Computed values

Cd$_3$SiO$_5$ (space group P4/nmm, No. 129), neutral V$_{\mathrm{Cd}}$ defect (5-fold site), supercell size: 36 atoms, reference: pure elements by DFT (r2SCAN) (remark: doubtful: it includes the strain energy of another functional's geometry) -> defect formation energy 5.8 eV
Y2BNBr2, P substituting for N in a sheet, 1 in 4 by DFT (PBE) -> unit cell dimension a 3.877 Å, lattice parameter b 6.925 Å, separation of the outermost nuclei along the surface normal 7.089 Å, avg. dopant–NN distance 1.879 Å
AuCuSn2 (space group P-3m1) by DFT (PBEsol) -> density of electronic states g(E) within roughly 0.2 eV on either side of the Fermi level 0.321 states/eV per atom, G$_{Hill}$ 31.99 GPa, Young's modulus E in the Hill approximation 86.09 GPa, C11 122.4 GPa, C12 82.71 GPa, C13 63.65 GPa
SSb4SeTe4 (space group No. 8), isolated sheet, 2-layer by PBE0@PBE -> calculated smallest direct gap 1.177 eV